Computed values

Within v2-sregTM, a (11-20)-oriented surface of Sc2TeSe (P-6m2, No. 187) (3.9 Å slab) is found to have a work function of 3.80 eV. A (10-10)-oriented surface of PtAl4Si (R-3m, No. 166) (4.9 Å slab) was studied in HSE06, where its work function equals 4.17 eV. A (100)-oriented surface of NiCu (Pnma, No. 62) (7.0 Å slab) was studied in HSE06 (remark: doubtful), where its work function equals 4.31 eV. Within MVS, a (110)-oriented surface of ScHfIrPd (F-43m, No. 216) (4.6 Å slab) is found to have a work function of 3.70 eV. Within r²SCAN, the (010) surface of Mn2Rh3Ge (Cmmm) (6.4 Å film) is found to have a work function of 4.56 eV. A (110)-oriented slab of Ti3Fe2Pd (film thickness ~8 Å, plane indexed on the ordered lattice) was studied in r²SCAN, where its work function equals 4.35 eV. Within r²SCAN+SOC, a (100)-oriented surface of Ti4NbGa3 (I4/mmm, No. 139) (10.9 Å slab) is found to have a work function of 4.55 eV. A (110)-oriented surface of Zr6N5 (C2/m, No. 12) (13.9 Å slab) was studied in r²SCAN+SOC, where its work function equals 3.36 eV. A (010)-oriented surface of Ta3Nb2VC6 (C2/m, No. 12) (14.0 Å slab) was studied in r²SCAN+SOC, where its work function equals 3.79 eV. Within GAM, a (0001)-oriented surface of Bi3Se3O (P6_3/m, No. 176) (15.1 Å slab) is found to have a work function of 3.36 eV. A (001)-oriented surface of TaRh2 (Cmcm, No. 63) (9.7 Å slab) was studied in MGGAC, where its work function equals 4.71 eV. Within HSE06, a (100)-oriented surface of Ta6WMo (I4/mmm, No. 139) (11.4 Å slab) is found to have a work function of 4.88 eV.